Formula; Symmetry; Case; Functional; Remark; Result
orthorhombic In3BSb2P2; Cmm2; pressurized to 3 GPa; PBEsol; doubtful; density of states within about 0.2 eV of the Fermi energy 0.090 states/eV per atom
δ-AuSn; -; -3% biaxial strain parallel to (11-20); PBEsol; doubtful; avg. Fermi velocity vF 10.82 10⁵ m/s
monoclinic As2SiTeO8; Pm; -; rev-vdW-DF2; -; ΔEf -1.48 eV/atom
GeSi2O6; C222; -; HSE06+D3(BJ); -; calculated bandgap energy 6.19 eV
Ca2ZrSnO6; P4/mmm; on the lattice of Sr2ZrSnO6; PBE; doubtful; mh* (harmonic average over directions) 1.436 m0
Ga2TeSe; P3m1; at 2 GPa; PBE+D3(BJ); -; "cell length a 3.885 angstrom; c 31.42 angstrom; D_calc 5.597 g cm⁻³; average nearest-neighbor distance ⟨dNN⟩ 2.493 angstrom; minimum distance from Ga to its nearest neighbors 2.414 angstrom; d_max from Ga to its first coordination shell 2.621 angstrom"
monoclinic LaLu5Al2O12; Cm; -; SevenNet-0 (machine-learned potential); -; ΔEf -3.51 eV/atom
trigonal ordered Hg0.5Zn0.5S0.5Se0.5; P3m1; +1.6% biaxial strain parallel to (0001); PET-MAD-S 1.6 (machine-learned potential); -; minimum optical phonon frequency ω_min at the Γ point (imaginary modes negative) 19.83 1/cm